DFT results

formula  space group  system  theory  result  lab value
Zn2SeTe  Pm  -0.75% biaxial strain in the (001) plane  Stillinger-Weber (force field)  E_strain 1.275 meV per atom; mean in-plane stress (negative in compression) -1.076 GPa  -
VPt3Se8  P2/m  -  PBE+D3(BJ)  heat of formation -0.40 eV per atom  -
hafnium oxide (HfO2)  Pca2_1  ε_[010] = -0.8%, uniaxial  DFT (PBEsol)  lowest optical phonon frequency at Γ (imaginary shown as negative) 125.2 1/cm; relative permittivity εr (electronic contribution, averaged over directions) 5.075; directionally averaged long-wavelength refractive index 2.253  unstrained HfO2 (phase not stated): electronic permittivity 4 (from refractive index squared), refractive index 1.95 (infrared)
Al3AsSb2  P-4m2  ε_[001] = +1.5%, uniaxial  PET-OMat-S (machine-learned potential)  volume 28.0 Å^3/atom  -
MoCoS2Se2  -  sheet, uniaxial strain εyy = +3%, y in-plane and ⊥ shortest lattice vector  DFT (PBE)  lattice parameter along the a axis 3.106 Å; lattice parameter b 6.007 Å; mean distance to the closest neighbouring atom 2.356 Å; geometric thickness (center to center of the outermost atoms) 3.166 Å; shortest Co–neighbor distance in the first coordination shell 2.271 Å; d_max from Co to its first coordination shell 2.476 Å  -
GeSiO4  Cmmm  +0.8% (001) biaxial strain  PET-OMAD-S (machine-learned potential)  volume 8.7 Å^3/atom  -
In4Te2SeS  P3m1  -4.5% biaxial strain in the (0001) plane, other dimensions held  DFT-LDA  calculated Eg (direct) 0.288 eV  -
Ta4VN5  P-6m2  -  PET-OMat-S (machine-learned potential)  G_Hill 212.1 GPa; VRH-averaged elastic modulus E 524.5 GPa; elastic stiffness coefficient c11 625.0 GPa; elastic stiffness coefficient c12 178.2 GPa; elastic stiffness coefficient c13 157.1 GPa; elastic stiffness coefficient c33 754.7 GPa  -
Co2PdNi  Cmmm  -  DFT (PBEsol)  heat of formation 0.09 eV per atom  -
Co7Ti4Ge3Si3  R3m  -2% (0001) biaxial strain  r2SCAN meta-GGA  lattice parameter along the a axis 10.41 Å; lattice parameter c 6.596 Å; volumetric mass density 7.296 g/cm^3; mean distance to the closest neighbouring atom 2.351 Å; shortest Co–neighbor distance in the first coordination shell 2.246 Å; d_max from Co to its first coordination shell 2.698 Å  -
indium gallium aluminum oxide (InGaAl2O6)  R3  +0.8% (0001) biaxial strain  DFT (PBE)  strain perpendicular to the (0001) plane -0.516 %  -
TiTaGe2  P4/mmm  -  DFT (PBEsol)  DOS within ~0.2 eV of EF 0.699 states/eV per atom; avg. Fermi velocity vF 3.939 10⁵ m/s; direction-averaged Drude plasma frequency 5.582 eV; in-plane Drude plasma frequency 5.484 eV; c-axis Drude plasma frequency 5.772 eV; direction-averaged resistivity scaling figure of merit (ρ0λ) 9.163 10⁻¹⁶ Ω m²  -
platinum silver hydride (PtAg2H2)  Immm  ε_[010] = +0.75%, uniaxial  DFT (PBEsol)  d_max from Pt to its first coordination shell 1.680 Å; avg. transverse strain εT -0.289 %  -
AlGaB2N4  P-6m2  at 4 gigapascals  DFT-LDA  directional harmonic mean hole mass ⟨1/mh*⟩⁻¹ 0.548 m_0  -
zinc hafnium tin oxide (Zn2HfSnO6)  R3  -  SevenNet-l3i5 (machine-learned potential)  volume 11.8 Å^3/atom  -
cadmium mercury zinc sulfide (Cd2HgZnS4)  P3m1  -  DFT (PBE)  electron band mass 0.10 m_0  -